Crystal	Symmetry	Theory	Volume per atom [Å³/atom]
CaMgC4	Cmmm	r2SCAN meta-GGA	15.1